Computed values

a free-standing (111) slab of polar orthorhombic (Pca21) Hf0.5Zr0.5O2 with 5 cation layers (polar along c, Hf and Zr ordered in alternate layers, after adsorption of 1 HCl on each face of the 45 Å² cell) was studied in r²SCAN+rVV10 (remark: not checked against measurements), where its mean bond length of oxygen with 4 cation neighbours on the negatively polarised face equals 2.19 Å, its ⟨q_Bader⟩ of O bound to 4 cations at the P− face equals -1.33 e, its mean bond length ⟨d⟩ between OH and its 2 cation neighbours on the face with negative bound charge equals 2.15 Å and its Bader charge averaged over OH species bonded to 2 cations at the surface with negative bound charge equals -0.69 e.
Within r²SCAN+rVV10, a substrate-free ZrO2 film 5 cation layers thick, cut parallel to the (111) plane of the monoclinic P21/c crystal (2 O removed per 49 Å² of each surface, with 2 F added in place of each) (remark: not checked against measurements) is found to have an average metal–oxygen bond distance for surface O bonded to 4 cations of 2.20 Å and a ⟨q_Bader⟩ of surface O_4c of -1.35 e.
Within r²SCAN+rVV10, a substrate-free HfO2 film 6 cation layers thick, cut parallel to the (100) plane of the monoclinic P21/c crystal (each surface carrying 3 added H2O per 27 Å²) (remark: not checked against measurements; some molecules are loosely bound and turn easily; sensitive to the arrangement of H) is found to have a mean M–(μ_4-O) bond distance on the face with the lower vacuum energy level of 2.17 Å, a mean net Bader charge of O with 4 nearest-neighbor cations at the face with the lower E_vac of -1.34 e, an average bond length d of OH with 1 cation neighbor on the lower-vacuum-level side of 2.02 Å, an average partial charge (Bader) on OH attached to 1 cation on the face where the vacuum level is lower of -0.66 e, a mean length of the bonds from μ_2-OH to cations on the lower-vacuum-level face of 2.12 Å and an average Bader charge of OH bonded to 2 cations on the surface with the lower vacuum level of -0.67 e.